DFT results

| Crystal | Space group | Functional | Calculated difference between the lowest direct and fundamental band gaps (E_dir − Eg) in DD-RSH-CAM [eV] |
|---|---|---|---|
| sodium hydrosulfide | R3m | DD-RSH-CAM | 0.00 |